DFT results

Compound, System, Method, Remark, Result
a-InGaZnO4 at a low density of 4.75 g/cm³, "O atom (bonded to 1 In and 2 Zn; 3.22 Å from the defect) at an O vacancy (charge 0; the missing O was bonded to 2 In and 1 Ga; nearest metals In at 1.7 Å, Ga at 1.7 Å, In at 1.8 Å, Zn at 3.4 Å and In at 3.8 Å)", HSE06 on r2SCAN geometries, such values missed their lab check; a learned potential made the glass, ¹⁷O quadrupole coupling constant (C_Q) 4.31 MHz
amorphous In-Ga-Zn oxide (In:Ga:Zn = 4:2:3), "O atom (bonded to 4 In; 2.61 Å from the defect) at interstitial H (charge -1; as H on metal; nearest metals Zn at 1.8 Å, In at 1.9 Å, Zn at 3.0 Å, Zn at 3.1 Å and In at 3.2 Å)", DFT (r2SCAN), such values missed their lab check; a learned potential made the glass; usually not the lowest form at this charge, ¹⁷O quadrupole coupling constant (C_Q) 3.11 MHz; EFG tensor asymmetry 0.80
amorphous In-Ga-Zn oxide (In:Ga:Zn = 1:3:2), "O atom (bonded to 2 Ga and 1 Zn; 2.67 Å from the defect) at interstitial H (charge -1; as H on metal; nearest metals Zn at 1.7 Å, Zn at 1.7 Å, Ga at 2.8 Å, Ga at 3.0 Å and Ga at 3.4 Å)", DFT (r2SCAN), such values missed their lab check; a learned potential made the glass; usually not the lowest form at this charge, ¹⁷O quadrupole coupling constant (C_Q) 6.13 MHz; EFG tensor asymmetry 0.50
In-Ga-O in the amorphous phase (In:Ga at. ratio 1:1), "O atom (bonded to 1 In and 2 Ga; 2.56 Å from the defect) at interstitial H (charge -1; as H on metal; nearest metals Ga at 1.6 Å, In at 1.8 Å, Ga at 3.3 Å, In at 3.3 Å and In at 3.5 Å)", HSE06 on r2SCAN geometries, such values missed their lab check; a learned potential made the glass; usually not the lowest form at this charge; includes a lasting rearrangement of the glass, ¹⁷O quadrupole coupling constant (C_Q) 3.93 MHz
amorphous In2O3, "O atom (bonded to 4 In; 3.43 Å from the defect) at an O vacancy holding one H (charge -1; as H on metal; the missing O was bonded to 3 In; nearest metals In at 1.8 Å, In at 1.9 Å, In at 2.2 Å, In at 3.5 Å and In at 3.5 Å)", DFT (r2SCAN), "such values missed their lab check; a learned potential made the glass; it may ionize in a larger cell; metals trap two of the electrons, and in HSE06 such forms are almost never as stable as charge +1", ¹⁷O quadrupole coupling constant (C_Q) 1.98 MHz; EFG tensor asymmetry 0.87
In-Ga-O in the amorphous phase (In:Ga at. ratio 1:5), "O atom (bonded to 1 In and 2 Ga; to 1 In and 3 Ga without the defect; 3.63 Å from the defect) at interstitial H (charge -1; as a hydroxyl; nearest metals Ga at 2.5 Å, In at 2.5 Å, Ga at 2.5 Å, Ga at 2.8 Å and In at 2.9 Å)", LAK on r2SCAN geometries, "such values missed their lab check; a learned potential made the glass; metals trap two of the electrons, and in HSE06 such forms are almost never as stable as charge +1", ¹⁷O quadrupole coupling constant (C_Q) -3.88 MHz
amorphous indium gallium zinc oxide with an atomic ratio of In:Ga:Zn = 3:1:2, "O atom (bonded to 1 In, 1 Ga and 2 Zn at 1.87 to 2.20 Å) (the higher in coupling of 2 such), quenched structure 6, no defects", HSE06 on r2SCAN geometries, such values missed their lab check; a learned potential made the glass, ¹⁷O quadrupole coupling constant (C_Q) 2.06 MHz
amorphous indium gallium zinc oxide with an atomic ratio of In:Ga:Zn = 10:1:1, "O atom (bonded to 3 In and 1 Zn; 3.14 Å from the defect) at an O vacancy (charge 0; the missing O was bonded to 4 In; nearest metals In at 2.0 Å, In at 2.0 Å, In at 2.5 Å, In at 3.0 Å and Zn at 3.4 Å)", LAK on r2SCAN geometries, such values missed their lab check; a learned potential made the glass; it may ionize in a larger cell, ¹⁷O quadrupole coupling constant (C_Q) 1.92 MHz